BaSrSbCl (space group R3m) was studied in HSE06, where its calculated energy gap equals 1.7 eV. The (100) surface of CaPt₂Ga₂ (space group I4/mmm, No. 139) (8.2 Å thin film) was studied in HSE06, where its calculated energy gap equals 0.0 eV.